## β-Si3N4(0001) with surface group densities of 6.0 nm⁻² for NH2 and 6.0 nm⁻² for NH, etch step (*N)2GeF2 + HF(g) + H2O(g) → (*N)GeF3···*NH + H2O(g) (HF adding across the Ge-N back bond, with H2O as the proton's relay; once the site has reacted with 1 HF; Ge in place of the reacting Si atom; the site also has a dative bond to *NH2), 1.50 nm² surface cell
r²SCAN+rVV10 results
remark: charges from the smooth valence density
Bader effective charge of the reacting Ge atom at the reaction's saddle point: 2.39 e
Bader effective charge of the reacting N atom at the reaction's saddle point: -1.98 e
Bader effective charge of the reacting F atom at the reaction's saddle point: -0.81 e
Bader effective charge of the reacting O atom at the reaction's saddle point: -1.28 e